ωB97X-D3(BJ) gives gaseous Pd(acac)⁻ (singlet, anion of: (acetylacetonato)palladium) a centre-to-ligand Pd–O distance of 2.371 Å and a ∠O–Pd–O of 85 degrees.

ωB97X-D3(BJ) gives gaseous Pd(OAc)2⁺ (doublet, cation of: bis(acetato)palladium) a centre-to-ligand Pd–O distance of 2.000 Å, a minimum bond angle θ(O–Pd–O) of 64 degrees and a maximum O-Pd-O angle of 180 degrees.